First-principles data

1. ZrTaIr2SnSb (P-4m2): PBEsol ρ 12.33 g cm⁻³, energy relative to the most stable decomposition products 13 meV per atom